DFT results

[PBEsol] monoclinic AsB8N2P3Sb2 in C2: photon energy at which the absorption coefficient reaches 10 μm⁻¹ = 2.607 eV, reflectance at 589 nm = 35.27 %, real refractive index (589 nm) = 3.925, extinction coefficient at 589 nm = 0.031, real refractive index (193 nm) = 2.405, extinction coefficient at 193 nm = 3.078
[PET-MAD-S 1.6 (machine-learned potential)] rhombohedral ordered Hg0.25Zn0.75S0.25Te0.75 in R3m, +0.75% biaxial strain in the (0001) plane: strain energy = 0.871 meV atom⁻¹, average in-plane stress (tensile positive) = 0.647 GPa
[PBEsol] tetragonal Ge2Ni2PdTi in P4mm: B_0 = 169 GPa
[r2SCAN] rhombohedral AgPt in R-3m, at 2.5 GPa: dilatation ΔV/V = -1.355 %
[AM05] tetragonal ordered SnTaTe0.25Se0.75 in I4mm, +2% biaxial strain in the (001) plane, other dimensions held: density of states within about 0.4 eV of the Fermi energy = 0.417 states/eV per atom
[HSE06] trigonal Au2Ge2ScY in P3m1 (remark: doubtful: the average over energy may be far from the value at the Fermi level itself, and can even change the other way): density of states within about 0.2 eV of the Fermi energy = 0.208 states/eV per atom
[HSE06] orthorhombic AcBa2Br2LaO4 in Amm2: computed electronic band gap = 4.42 eV
[HSE06] MgAl2O4 spinel in Fd-3m, +1.5% uniaxial strain along [111], other dimensions held: computed electronic band gap = 7.00 eV
[MS-B86bl] NaCl-type PSn: volume = 21.5 Å³ per atom
[TM] triclinic Co4Pt7 in P-1: net magnetic moment μ = 0.92 μ_B/atom
[PET-OMat-S+D3(BJ) (machine-learned potential)] monoclinic Br6CaSr2 in C2/m (remark: without LO-TO splitting): highest optical phonon frequency at Γ = 204 cm^-1
[WC] Br3In, 2D slab: EA = 4.34 eV